DFT results

With r2SCAN+U and HSE06, we obtain for ludwigite (Mg2FeO5B) an electronic contribution to the dielectric constant of 3.47, an ε_ion of 7.54, a refractive index n of 1.86, a linear birefringence of 0.096, a sub-bandgap reflectance of 0.091 and an electronic polarizability of 9.26 Å³ per formula unit. Experimentally, it has a refractive index of 1.985 (ludwigite, at 589 nm, greatest principal value).